Simulation summary

Crystal  Space group  System  Functional  Result
Ge2O6Pt  Pbcn  Cu at an interstitial site (Cu_i)  the study of a defect (r²SCAN, against HSE06's band edges)  defect formation energy for a midgap Fermi level, minimized over the allowed atomic chemical potentials 4.25 eV; Cu_i formation energy (EF at midgap, elemental Cu reference) 3.36 eV
Al2Hg3Li2Mg2S9  Cm  P incorporated on the S sublattice (PS)  the study of a defect (r²SCAN+rVV10, against HSE06's band edges, with one trapped carrier's self-interaction removed)  defect formation energy for a midgap Fermi level, minimized over the allowed atomic chemical potentials 1.16 eV
Be3CdS5Zn  P1  P incorporated on the S sublattice (PS)  the study of a defect (r²SCAN+rVV10, against HSE06's band edges, with one trapped carrier's self-interaction removed)  defect formation energy for a midgap Fermi level, minimized over the allowed atomic chemical potentials 0.66 eV
wurtzite aluminum phosphide  P6_3mc  Si incorporated on the P sublattice (SiP)  the study of a defect (r²SCAN, against HSE06's band edges, with one trapped carrier's self-interaction removed)  defect formation energy for a midgap Fermi level, minimized over the allowed atomic chemical potentials 1.03 eV